Calculations on the (110) surface of NaCl-type ThS (10.0 Å thin film) with r²SCAN yield a density of electronic states g(E) within roughly 0.2 eV on either side of the Fermi level of 0.878 states/eV per atom.
With r²SCAN, we obtain for the (010) surface of MnPd4Zn (space group P21/m, #11) (4.1 Å thin film) (remark: not the ground state) a density of electronic states g(E) within roughly 0.2 eV on either side of the Fermi level of 0.378 states/eV per atom and a maximum spin magnetic moment on a single atom of 4.266 Bohr magnetons.
Calculations on a (101) surface slab of PdZn (approx. thickness 9 Å, Hg instead of the outermost Zn) with GGA-PBEsol yield a density of electronic states g(E) within roughly 0.2 eV on either side of the Fermi level of 0.289 states/eV per atom.
With r²SCAN, we obtain for the (001) surface of ordered PdTe0.5S1.5 (space group P21, #4) (18.6 Å thin film) (remark: doubtful: the cells may differ in a second way, such as a distortion that only some of them made, so their differences needn't come from the stated change) a density of electronic states g(E) within roughly 0.2 eV on either side of the Fermi level of 0.326 states/eV per atom.
Calculations on the (110) surface of fcc Ca (space group Fm-3m, #225) (13.5 Å thin film) with WC yield a density of electronic states g(E) within roughly 0.2 eV on either side of the Fermi level of 1.393 states/eV per atom.
With LDA, we obtain for the (111) surface of Fe (space group Fm-3m) (15.7 Å film) (remark: doubtful) a density of electronic states g(E) within roughly 0.2 eV on either side of the Fermi level of 1.838 states/eV per atom.
Calculations on the (0001) surface of hcp Li (space group P63/mmc) (10.2 Å film) with rSCAN yield a density of electronic states g(E) within roughly 0.2 eV on either side of the Fermi level of 0.487 states/eV per atom.
Calculations on a 2D form of TiSnSe4 (space group Pmn21, #31) (thickness 1 layer) with r²SCAN yield a density of electronic states g(E) within roughly 0.2 eV on either side of the Fermi level of 0.202 states/eV per atom.
Calculations on a 2D form of NbS2 (space group P-3m1, #164) (2-layer) with rSCAN yield a density of electronic states g(E) within roughly 0.2 eV on either side of the Fermi level of 0.557 states/eV per atom.
With GGA-PBE, we obtain for the (0001) surface of hexagonal close-packed Pb (17.5 Å thin film) a density of electronic states g(E) within roughly 0.2 eV on either side of the Fermi level of 0.494 states/eV per atom.
Calculations on L10 MnGa (space group P4/mmm) with LDA yield a density of electronic states g(E) within roughly 0.2 eV on either side of the Fermi level of 0.534 states/eV per atom, an average band velocity magnitude at E_F of 4.660 10⁵ m/s, a spin polarization ratio near the Fermi energy of -28.38 % and a maximum spin magnetic moment on a single atom of 2.416 Bohr magnetons.
Calculations on the (110) surface of Heusler VMn2Al (space group Fm-3m, #225) (6.1 Å thin film) with GGA-PBEsol (remark: doubtful) yield a density of electronic states g(E) within roughly 0.2 eV on either side of the Fermi level of 0.960 states/eV per atom, a spin polarization ratio near the Fermi energy of -22.98 % and a maximum spin magnetic moment on a single atom of 2.295 Bohr magnetons.
Calculations on RhO2 (space group P42/mnm, #136) with LDA yield a density of electronic states g(E) within roughly 0.2 eV on either side of the Fermi level of 0.617 states/eV per atom.
Calculations on the (100) surface of TiCrSi2 (space group Imm2, #44) (7.4 Å thin film) with GGA-PBEsol (remark: doubtful) yield a density of electronic states g(E) within roughly 0.2 eV on either side of the Fermi level of 0.729 states/eV per atom.
With GGA-PBEsol, we obtain for LaOs2Si2 (space group I4/mmm) a density of electronic states g(E) within roughly 0.2 eV on either side of the Fermi level of 0.509 states/eV per atom.
With LDA, we obtain for the (110) surface of SrMg (space group Pm-3m, #221) (8.9 Å thin film) a density of electronic states g(E) within roughly 0.2 eV on either side of the Fermi level of 1.199 states/eV per atom.